Simulation summary

1. low-density a-InGaZnO4 model with ρ = 4.75 g·cm⁻³, O atom (bonded to 2 In, 1 Ga and 1 Zn; 3.28 Å from the defect) at an O vacancy holding one H (charge -1; as H on metal; the missing O was bonded to 1 In and 3 Zn; nearest metals Zn at 1.7 Å, In at 2.0 Å, Zn at 2.3 Å, Zn at 3.1 Å and Zn at 3.2 Å): HSE06 on r²SCAN geometries (remark: such values missed their lab check; a learned potential made the glass; it may ionize in a larger cell; metals trap two of the electrons, and in HSE06 such forms are almost never as stable as charge +1) NQCC C_Q for ¹⁷O -3.17 MHz